At the r2SCAN+SOC level, the (10-10) surface plane of hexagonal LaRhGa (space group P-62m) (6.1 Å thick layer) shows a near-Fermi-level density of states (DOS, window half-width ≈ 0.2 eV) of 0.647 states/eV per atom.
At the BEEF-vdW level, the (100) surface plane of tetragonal U<sub>2</sub>Ni<sub>2</sub>In (space group P4/mbm) (3.7 Å thick layer) shows a near-Fermi-level density of states (DOS, window half-width ≈ 0.2 eV) of 2.163 states/eV per atom, a spin polarization near the Fermi level of 37.92 % and a largest single-site spin moment (m<sub>max</sub>) of 2.097 μ_B.
At the HSE level, the (110) surface plane of tetragonal V<sub>2</sub>RhPd<sub>2</sub> (space group I4/mmm) (3.8 Å thick layer) shows a near-Fermi-level density of states (DOS, window half-width ≈ 0.2 eV) of 0.685 states/eV per atom.
At the GGA-PBEsol level, the (101) surface of RhAl8 (space group I4/mmm) (10.7 Å film) shows a near-Fermi-level density of states (DOS, window half-width ≈ 0.2 eV) of 0.403 states/eV per atom.
At the GGA-PBEsol level, the (010) surface plane of orthorhombic Ba<sub>2</sub>AuCu (space group Amm2) (9.1 Å thick layer) (remark: doubtful) shows a near-Fermi-level density of states (DOS, window half-width ≈ 0.2 eV) of 0.898 states/eV per atom.
According to HSE, the (11-20) surface plane of rhombohedral Nb<sub>2</sub>VWC<sub>3</sub> (space group R3m) (7.7 Å thick layer) has a near-Fermi-level density of states (DOS, window half-width ≈ 0.2 eV) of 0.306 states/eV per atom.
At the GGA-PBEsol level, the (10-11) surface plane of hexagonal close-packed Ru (8.2 Å thick layer) shows a near-Fermi-level density of states (DOS, window half-width ≈ 0.2 eV) of 1.125 states/eV per atom.
At the LDA level, the (100) surface of Hf2AlSi2 (space group Immm) (9.6 Å film) shows a near-Fermi-level density of states (DOS, window half-width ≈ 0.2 eV) of 0.522 states/eV per atom.
According to HSE, the (11-20) surface plane of hexagonal BaHfAs<sub>2</sub> (space group P6<sub>3</sub>/mmc) (6.0 Å thick layer) has a near-Fermi-level density of states (DOS, window half-width ≈ 0.2 eV) of 0.209 states/eV per atom.
According to PBEsol+SOC, TiVN (space group P3m1) has a near-Fermi-level density of states (DOS, window half-width ≈ 0.2 eV) of 0.424 states/eV per atom.
At the v2-sregTM level, the (110) surface of rock-salt InAs (space group Fm-3m) (8.0 Å film) shows a near-Fermi-level density of states (DOS, window half-width ≈ 0.2 eV) of 0.360 states/eV per atom.
According to GGA-PBEsol, the (100) surface plane of tetragonal SrNi<sub>2</sub>Sb<sub>2</sub> (space group P4/nmm) (8.9 Å thick layer) has a near-Fermi-level density of states (DOS, window half-width ≈ 0.2 eV) of 0.590 states/eV per atom.
According to rVV10, PtTe2 (space group P63mc) has a near-Fermi-level density of states (DOS, window half-width ≈ 0.2 eV) of 0.374 states/eV per atom.
According to vdW-DF3-opt1, hexagonal Ru<sub>3</sub>Co (space group P6<sub>3</sub>/mmc) has a near-Fermi-level density of states (DOS, window half-width ≈ 0.2 eV) of 0.945 states/eV per atom.
At the TM level, the (001) surface plane of orthorhombic Y<sub>2</sub>InN (space group Cmcm) (9.6 Å thick layer) shows a near-Fermi-level density of states (DOS, window half-width ≈ 0.2 eV) of 0.581 states/eV per atom.
At the GGA-PBEsol level, the (010) surface of Pt3S2Se2Te2 (space group Cm) (5.8 Å film) shows a near-Fermi-level density of states (DOS, window half-width ≈ 0.2 eV) of 0.380 states/eV per atom.